Computed values

## IrLa4PdTe2 in P2/m, #10, neutral La-site vacancy (next to 1 Ir, 2 Pd and 3 Te), vs. pure elements, 32 atoms/cell
DFT (r2SCAN) results
formation energy E_f: 3.32 eV